Computed values

RPBE//rev-vdW-DF2 run on adlayer of tmeda on Al-terminated Ni2Al3(10-11), 1.93 nm² cell, tmeda: tetramethylethylenediamine (remark: not checked against measurements) finished: mean adsorption energy per adsorbate at 0.5 per nm² (negative values mean binding) = -0.25 eV, mean adsorption energy per adsorbate at 1.0 per nm² (negative values mean binding) = -0.07 eV, mean adsorption energy per adsorbate at 1.6 per nm² (negative values mean binding) = 0.17 eV, mean adsorption energy per adsorbate at 2.1 per nm² (negative values mean binding) = 0.12 eV
HSE06 on r²SCAN geometries run on amorphous gallium-zinc oxide (1:2 Ga:Zn), Zn atom (bonded to 4 O; 3.86 Å from the defect) at an O vacancy holding one H (charge -1; as H on metal; the missing O was bonded to 2 Ga and 1 Zn; nearest metals Zn at 1.8 Å, Ga at 1.9 Å, Ga at 2.1 Å, Zn at 2.7 Å and Ga at 3.4 Å) (remark: such values missed their lab check; a learned potential made the glass; metals trap two of the electrons, and in HSE06 such forms are almost never as stable as charge +1) finished: ⁶⁷Zn quadrupolar coupling constant C_Q = 18.5 MHz
r²SCAN run on tetragonal barium titanate, Li_Ti defect (remark: the perfect host is probably unstable at 0 K; this charge state isn't settled) finished: local magnetic moment on the Li atom in charge state 0, within its PAW sphere = 0.00 μB
HSE run on vacancy on the C sublattice near the nitrided SiO2/4H-SiC interface on the polar faces, 5.8 Å into the 4H-SiC from interface 2, the C face, (000-1), of 4H-SiC against nitrided SiO2, at a site bonded to 4 Si (remark: one site in one model; this method missed its lab check) finished: thermodynamic transition level ε(+2/+1) relative to the 4H-SiC valence band maximum = 1.54 eV, EC − ε(+2/+1) of 4H-SiC = 1.59 eV, ε(+2/+1) − E_VBM, a-SiO2 = 3.88 eV, EC − Et (+2/+1, a-SiO2) = 3.59 eV, thermodynamic transition level ε(+1/0) relative to the 4H-SiC valence band maximum = 1.65 eV, EC − ε(+1/0) of 4H-SiC = 1.49 eV
r²SCAN ΔSCF run on beta-gallium oxide, (S_O–Li_Ga) defect complex, charge 0, on the Ga site with 4 O at 1.84 to 1.87 Å and the O site with 3 Ga at 1.84 to 1.94 Å, atom: Li with 4 O at 1.81 to 2.34 Å, 1 S at 2.52 Å and 1 Ga at 2.58 Å, part of the defect (remark: such values missed their lab check, which had only other elements) finished: Li 1s binding energy minus that of lithium substituting for gallium in charge state -2 = 0.92 eV, initial-state term of ΔEB(Li 1s) (reference: Li on the Ga site, defect charge -2) = 1.19 eV, final-state screening term in ΔEB(Li 1s) relative to Li_Ga(q = -2) = -0.27 eV
TASK on r²SCAN+rVV10 geometries run on tetragonal (P4mm) BaTiO3(001) sandwiched between short-circuited Pt(001) electrodes, 17 cation planes thick, ending in TiO2, fcc Pt strained to fit the film, abrupt single-domain model, with Sn in place of all the outermost cations at its top interface, polarized toward the top interface, reached by spontaneous reversal from the opposite polarity (remark: the same calculation in HSE06 missed its lab check) finished: φBn at the interface where P points from the electrode into the film = 0.64 eV, electron Schottky barrier height with polarization pointing toward the interface = 1.86 eV, hole barrier height for polarization directed away from the interface = 2.01 eV, hole barrier height for polarization directed toward the interface = 0.78 eV
rev-vdW-DF2 run on atomic hydrogen adsorbed on the Ir(211) surface with 1.6 preadsorbed acetylacetonate ligands per nm², 1.82 nm² cell, acac: acetylacetonate (remark: this method missed its lab check on clean surfaces; the layer has a lower arrangement that the search missed; the search may have missed a lower arrangement of the layer; the clean surface's cell may differ in width) finished: shift in adsorption energy vs. the clean surface (positive if weaker) = 0.03 eV
rev-vdW-DF2//r²SCAN+rVV10 run on a-Si3N4 with 4.3 NH2/nm² and 4.3 NH/nm², etch step (*N)SiF3 + HF(g) + HF(g) → *NH + HF(g) + SiF4(g) (HF breaking the last Si-N back bond, with a second HF as the proton's relay; once the site has reacted with 2 HF; the site also has a dative bond to *NH2), attack on the 1.73 Å bond of Si, initially 1.61, 1.61 and 1.63 Å from its three F neighbours and 1.73 and 2.15 Å from its two N neighbours, 1.16 nm² slab cell (remark: not checked against measurements; one patch of a glass that a learned potential made; one site of one small amorphous model; the surface is metastable, as it has a lower form) finished: ΔE_ads of the co-adsorbed reactant pair (negative if favorable) = -1.41 eV
rev-vdW-DF2 run on adsorbed CHCHCCHCCHCH splitting into adsorbed CHCHCCHC and C2H2 on the η2-CuAl(001) slab (Al/Cu-terminated, axes b < c < a) (remark: not checked against measurements) finished: reaction energy with each species adsorbed separately = 1.09 eV
r²SCAN+rVV10 run on clean monoclinic ZrO2(-111) substrate after CF3 adsorption, non-dissociative adsorption, θ = 0.75 nm⁻² (remark: not checked against measurements; at best metastable, as a reacted form is lower in r2SCAN+rVV10) finished: adsorption energy, negative when adsorption is favourable = -1.57 eV
harmonic transition-state theory on rev-vdW-DF2 run on reaction Si2H6* → 2 SiH3* on Ni-terminated δ-Ni2Si(100) (axes b < a < c) precovered with 5.7 CO per nm², in-plane cell area 1.05 nm² (remark: this method missed its lab check on clean surfaces' barriers; an adsorbate has partly split; it may split as it lands; the layer rearranges into a higher form than its reference, and a lower one may exist) finished: log₁₀ of the forward rate constant kf (s⁻¹) at 200 °C = 9.6, log₁₀ of the forward rate constant kf (s⁻¹) at 300 °C = 10.1, log₁₀ of the forward rate constant kf (s⁻¹) at 400 °C = 10.5
rev-vdW-DF2 run on WSSe homobilayer stacked AbA AbA, atomic sequence S-W-Se-Se-W-S from the bottom, vertical pressure Pz = 4 GPa, site labels in bottom-up order, uppercase anions (remark: not checked against measurements; sensitive to the choice of valence shells) finished: relative stacking enthalpy (AbA BcB set to zero) = 189.18 meV per unit cell, interlayer distance between facing atomic planes = 3.435 Å
r²SCAN+rVV10 on rev-vdW-DF2 geometries run on pristine (110) facet of Cu, ordered monolayer of the carboxylic acid C5H10O2 (R-COOH → RCOO* + ½ H2, R = butyl), 3.72 × 10¹⁴ molecules/cm², 1 per cell (remark: not checked against measurements) finished: surface work function prior to functionalisation = 4.55 eV
binary-encounter-Bethe (BEB) theory on G0W0 levels//ωB97X-D3(BJ) run on gaseous [AlF3]2, name: aluminium trifluoride dimer (remark: this method missed its lab check) finished: σ_max (total electron-impact ionization) = 10.5 Å²
r²SCAN run on amorphous indium-gallium oxide (3:1 In:Ga), O atom (bonded to 2 In and 2 Ga; 3.66 Å from the defect) at interstitial H (charge +1; as a hydroxyl; nearest metals Ga at 2.5 Å, In at 2.6 Å, In at 2.9 Å, In at 3.0 Å and In at 3.1 Å) (remark: such values missed their lab check; a learned potential made the glass) finished: ¹⁷O quadrupolar coupling constant C_Q = 2.04 MHz, asymmetry ηQ of the quadrupole coupling tensor = 0.64
r²SCAN run on P substituting for Ni at the coincidence interface of Si-terminated NiSi2(111) with O-terminated α-quartz SiO2(0001), preferred site, area per solute 0.88 nm², surface cell ratio 7:4, relative rotation 19.1°, residual SiO2 strain 2.4% / 2.4% (remark: an idealized interface, with no sites tried inside the SiO2; the partner has distorted) finished: shortest P–Si interatomic distance involving the solute = 2.18 Å, shortest P–O interatomic distance involving the solute = 2.77 Å, Bader charge of the phosphorus solute = -1.55 e, site volume of the P solute from Voronoi tessellation = 18.1 Å³
r²SCAN run on amorphous multicomponent oxide with In, Ga and Zn cations in a mole ratio of 1:4:1, O atom (bonded to 3 Ga; 2.36 Å from the defect) at an O vacancy (charge +2; the missing O was bonded to 3 Ga; nearest metals Ga at 1.7 Å, Ga at 2.3 Å, Ga at 2.3 Å, Ga at 3.4 Å and Ga at 3.6 Å) (remark: such values missed their lab check; a learned potential made the glass) finished: ¹⁷O quadrupolar coupling constant C_Q = 5.33 MHz, asymmetry ηQ of the quadrupole coupling tensor = 0.22
optB88-vdW//rev-vdW-DF2 run on SiHI2* on Si-terminated CoSi2(111) at a preadsorbed EtCp coverage of 3.4 nm⁻², in-plane cell area 1.49 nm² (remark: the same calculation in rev-vdW-DF2 missed its lab check on clean surfaces; the layer has a lower arrangement that the search missed) finished: reaction energy to form it from the gases HI, SiH4 and H2 = -1.99 eV
harmonic transition-state theory on rev-vdW-DF2 run on HCHO(ads) → HCO(ads) + H(ads) on the Rh(100) surface (remark: this method missed its lab check on barriers) finished: log₁₀ of the forward rate constant kf (s⁻¹) at 200 °C = 12.7, log₁₀ of the forward rate constant kf (s⁻¹) at 300 °C = 12.8, log₁₀ of the forward rate constant kf (s⁻¹) at 400 °C = 12.8, log10 of the reverse rate constant in s⁻¹ at 300 °C, per site at unit coverages = 6.7, log10 of the reactive uptake coefficient per gas-surface collision at T = 300 °C = 0.0
r²SCAN run on P at the Rh(111)/TiN(001) coincidence interface, solute occupying the most open Rh site, one per 1.00 nm², surface cells matched 16:11, rotated by 4.3°, TiN strained 2.4% and -0.8% (remark: not checked against measurements; an idealized interface, with no sites tried inside the TiN) finished: solute segregation energy, referenced to a substitutional site in bulk Rh (negative values favour segregation) = -0.31 eV
RPBE at r²SCAN's lattice run on HZO (HfZrO4) [Pc, monoclinic], (Sr_Hf–Si_Hf) defect complex, polar orthorhombic phase, Hf and Zr in alternate (001) planes, charge -2, C1 symmetry, local vibrational mode: the 2nd highest of 3 (remark: its lab check passed, but had no case like this) finished: ν_harm = 810 cm^-1
rev-vdW-DF2 run on reaction BH3* + Cl* → BH2* + HCl* on Mo(321) precovered with 7.2 Cl per nm², in-plane cell area 1.11 nm² (remark: the layer rearranges into a higher form than its reference, and a lower one may exist) finished: TS B···H distance (bond cleavage) = 1.94 Å, forming H-Cl bond distance at the TS = 1.37 Å, magnitude of the TS imaginary frequency with the slab atoms held fixed = 135 cm^-1, q_Bader(ads) at the TS = -0.91 e, ZPE difference between transition state and initial state = -0.12 eV
DD-RSH-CAM run on Al3InAs4 [P-43m, cubic], Pb_Al defect, ordered phase of the alloy finished: shortest Pb–As bond length, q = +1 = 2.67 Å, magnitude of the Pb displacement from its lattice site for defect charge +1 = 0.00 Å, shortest Pb–As bond length, q = -1 = 2.82 Å, magnitude of the Pb displacement from its lattice site for defect charge -1 = 0.18 Å
DD-RSH-CAM run on AlGa7As8 [F-43m, cubic], Mo_i defect, ordered phase of the alloy (remark: a lower state may be missing; unreliable, as a larger cell changes the relaxation energy greatly; this method missed its lab check on levels) finished: structural relaxation energy after a defect of charge 0 captures a hole = 0.16 eV, average phonon energy for hole capture in charge state 0 = 24 meV